{"formula": "monoclinic Ni3Sn4(100) deposited on tetragonal CaO2(001)", "xc": "r2SCAN+rVV10", "shortest distance across [Å]": 1.82, "interface dipole [eV]": -0.10}
{"formula": "Pm-3m LaSn3(110) on I-42d CuPN2(110)", "xc": "r2SCAN+rVV10", "remark": "this method failed a lab check: work of separation", "work of separation [J/m²]": 1.82}
{"formula": "Al0.125Ga0.875N/Al0.3125Ga0.6875N on AlN(0001)", "xc": "HSE06 + spin-orbit coupling", "electron barrier from the first layer into the second [eV]": 0.231, "computed first layer's gap [eV]": 3.584, "computed second layer's gap [eV]": 3.965}
{"formula": "orthorhombic ZrSi(010)/tetragonal Ba2ZnN2(001)", "xc": "r2SCAN+rVV10 with HSE06 band edges", "remark": "this method failed a lab check: a barrier's change between two metals on one substrate", "electron barrier [eV]": 0.98, "hole barrier [eV]": 0.20}
{"formula": "crystalline CdW/a-HfO2, with 7 O/nm² at the interface", "xc": "r2SCAN with HSE06 band edges", "remark": "a learned potential made the glass; doubtful", "hole barrier [eV]": 3.393}
{"formula": "junction between Hg0.625Zn0.375S0.3125Se0.6875 and Hg0.4375Mg0.5625S0.9375Se0.0625 on InP(001)", "xc": "HSE06 + spin-orbit coupling", "electron barrier from the first layer into the second [eV]": 0.716, "hole barrier from the first layer into the second [eV]": 0.642, "computed first layer's gap [eV]": 0.723, "computed second layer's gap [eV]": 2.081}
{"formula": "Zr5Si3 on top of Si(111), with segregated Te", "xc": "r2SCAN meta-GGA", "interface energy [J/m²]": 1.00}
{"formula": "a-Ti0.6Mg0.4O1.6 on top of 4H-SiC", "xc": "r2SCAN meta-GGA", "remark": "a learned potential made the glass", "insulator density [g/cm³]": 3.308, "insulator's optical permittivity": 4.032}
{"formula": "NiZn on top of 4H-SiC(0001)", "xc": "r2SCAN with HSE06 band edges", "remark": "this method failed its lab check", "electron barrier [eV]": 1.34, "hole barrier [eV]": 1.79}
{"formula": "Fm-3m ScSb(100) on Ima2 Sr2In2O5(100)", "xc": "r2SCAN+rVV10 with HSE06 band edges", "remark": "this method failed a lab check: a barrier's change between two metals on one substrate", "electron barrier [eV]": 1.84, "hole barrier [eV]": 0.46}
{"formula": "cubic InP(110)/orthorhombic AlInN2(100) [wurtzite (11-20)] heterojunction", "xc": "r2SCAN+rVV10 with HSE06 band edges", "valence offset (film less substrate) [eV]": 0.91, "conduction offset (film less substrate) [eV]": -0.23}
{"formula": "LaPb3 on top of CdTe(110)", "xc": "r2SCAN meta-GGA", "interface energy [J/m²]": -0.88}